Computed values

Crystal, System, Functional, Remark, Transition-state energy relative to the separated reactants [eV], ΔE‡ (from the adsorbed state) [eV], "Change in transition-state energy on inhibition, inhibited minus uninhibited, most favourable site on each surface [eV]"
amorphous SiO2 with 4.1 OH per 100 Å² of surface, "reaction O-H* + Ti(NMe2)4 → O-Ti(NMe2)3* + HNMe2 (Ti(NMe2)4 = tetrakis(dimethylamido)titanium) at a full inhibitor layer of acetic acid (bound by AcOH + OH* → C2H3O2* + H2O; 3.4 per nm²), less one molecule per cell,, 1.45 nm² cell", ωB97M-V//r2SCAN+rVV10, "not checked against measurements; from a constrained structure, not a true saddle; one patch of a glass that a learned potential made; the slab has a lower form", -0.64, 0.24, 0.70